First-principles data

Within r²SCAN+rVV10 with HSE06 band edges, fcc Ni (111)/hexagonal TlInS2 (0001) (remark: this method failed a lab check: a barrier's change between two metals on one substrate) is found to have an n-type barrier height of 0.08 eV and a p-type barrier height of 0.70 eV.

4H-SiC (0001) covered by ErAs was studied in r²SCAN with HSE06 band edges (remark: this method failed its lab check; 4f levels left out), where its n-type barrier height equals 1.74 eV and its p-type barrier height equals 1.40 eV.

Si (111) covered by Sc5Si3, with segregated Sr was studied in r²SCAN with HSE06 band edges (remark: this method failed its lab check), where its n-type barrier height equals 0.16 eV and its p-type barrier height equals 0.95 eV.

Within r²SCAN+rVV10 with HSE06 band edges, Rh (111) in contact with CuAlO2 (01−12) (delafossite structure) is found to have an n-type barrier height of 1.89 eV.

AlAs (110) covered by ScAs was studied in r²SCAN with HSE06 band edges (remark: this method failed a lab check: a barrier's change between two contacts on one III–V crystal; this method failed a lab check: a barrier's change between two nitrides or other such compounds on Si or Ge), where its n-type barrier height equals 1.20 eV and its p-type barrier height equals 0.80 eV.

Within r²SCAN+rVV10 with HSE06 band edges, Sn (100) in contact with BiOCl (001) (matlockite structure) is found to have an n-type barrier height of 0.04 eV.

P6422 TaSi2(10-10) on Pbam PbZrO3(100) was studied in r²SCAN+rVV10 with HSE06 band edges (remark: this method failed a lab check: a barrier's change between two metals on one substrate), where its n-type barrier height equals 1.24 eV and its p-type barrier height equals 2.30 eV.

Within r²SCAN with HSE06 band edges, GaN (10-10) covered by Al (remark: this method failed its lab check) is found to have an n-type barrier height of 0.59 eV and a p-type barrier height of 2.56 eV. Experimentally, Al on GaN has a Schottky barrier for electrons of 0.8 eV (n-type, chemically cleaned, air-exposed, SXPS) and a Schottky barrier for holes of 2.5 eV (chemically cleaned, air-exposed surface, SXPS).

cubic RhSi (111)/hexagonal ScAl3C3 (0001) was studied in r²SCAN+rVV10 with HSE06 band edges (remark: this method failed a lab check: a barrier's change between two metals on one substrate), where its n-type barrier height equals 0.63 eV and its p-type barrier height equals 0.10 eV.

YIn on AlGaAs2(001) was studied in r²SCAN with HSE06 band edges (remark: this method failed its lab check), where its n-type barrier height equals 0.47 eV and its p-type barrier height equals 1.27 eV.

Within r²SCAN, NiAl(001)/GaAs(001) interface with Te substituted for As (sheet concentration of 1.56×10¹⁴ atoms/cm²) (remark: a lone dopant may differ; an idealized interface; this method failed its lab check on Si and Ge) is found to have a barrier height for electrons (Φ_B,n) of 0.24 eV and a Φ_Bp of 0.72 eV.

the InAs/Si0.5Zr0.5O1.45N0.36 interface was studied in r²SCAN with hybrid band edges (remark: a learned potential made the glass; this method failed its lab check), where its CBO (insulator − the semiconductor) equals 3.682 eV and its VBO (semiconductor − the insulator) equals 1.838 eV.